* hcp Ru (10-11)[1-210] symmetrical tilt grain boundary containing Ni, Ru-site substitution, solute areal density 2.53 nm⁻²: r2SCAN shortest nickel-ruthenium distance 2.51 Å, Bader charge on the nickel solute -0.02 e, Δδn (normal expansion, relative to clean GB) -0.05 Å